Formula, System, Functional, Remark, Result
clean (010) surface of β-Ga2O3, "surface Ga atom (bonded to 5 O; 1.8 Å below the adsorbate-free surface's top heavy atom) beside reacted WF6 (split into F5W (on Ga and O) and F (on Ga)), surface coverage 0.73 nm⁻²", HSE06 ΔSCF on r2SCAN+rVV10 geometries, "its lab check passed, but had no case like this; the surface is metastable, as it has a lower form; other products may be lower", binding energy offset of the gallium 2p3/2 photoemission peak from the substrate's own peak 0.42 eV
clean (10-10) surface of GaN, "surface Ga atom (bonded to 3 N, and to N of the adsorbate; 0.1 Å below the adsorbate-free surface's top heavy atom) beside intact adsorbed HNMe2, surface coverage 1.01 nm⁻²", PBEsol ΔSCF on r2SCAN+rVV10 geometries, "its lab check passed, but had no case like this", binding energy offset of the gallium 2p3/2 photoemission peak from the substrate's own peak 0.21 eV
clean (10-10) surface of β-Si3N4, "Ga atom (in CH3Ga; bonded to C, and to 2 N of the surface) of reacted GaMe3 (split into CH3Ga (on N) and 2 × CH3 (on Si)), surface coverage 0.76 nm⁻²", r2SCAN ΔSCF on r2SCAN+rVV10 geometries, not checked against measurements; other products may be lower, "chemical shift of the Ga 2p3/2 binding energy referenced to Ga bonded to 3 C in trimethylgallium (TMG) vapor 0.68 eV; initial-state term of the Ga 2p3/2 BE shift, ref. Ga bonded to 3 C in gaseous GaMe3 2.01 eV; ΔBE_FS of Ga 2p3/2 relative to Ga bonded to 3 C in gaseous TMGa -1.33 eV"
bare monoclinic-phase ZrO2 (-111) substrate, "Ga atom (bonded to 3 C, and to O of the surface) of intact adsorbed GaEt3, surface coverage 0.75 nm⁻²", r2SCAN ΔSCF on r2SCAN+rVV10 geometries, not checked against measurements, ΔE_B(Ga 2p3/2) referenced to Ga bonded to 3 C in gas-phase Ga(C2H5)3 -1.85 eV; initial-state part of the Ga 2p3/2 shift (relative to Ga bonded to 3 C in gaseous GaEt3) -0.64 eV; final-state (screening) part of the Ga 2p3/2 shift (relative to Ga bonded to 3 C in gaseous GaEt3) -1.21 eV
a-InGaZnO4 with OH coverage of 6.9 nm⁻², "surface Ga atom (bonded to 4 O; 4.7 Å below the adsorbate-free surface's top heavy atom) beside the adsorbed product of the step O-H* + O-AlMeCl* → (O)2AlCl* + CH4 (earlier: AlMe2Cl monomer binds at O-H and loses Me as CH4), surface coverage 0.86 nm⁻²", HSE06 ΔSCF on r2SCAN+rVV10 geometries, "its lab check passed, but had no case like this; one small patch, and a learned potential made the glass; the surface is metastable, as it has a lower form; the product may have lower forms", binding energy offset of the gallium 2p3/2 photoemission peak from the substrate's own peak -0.20 eV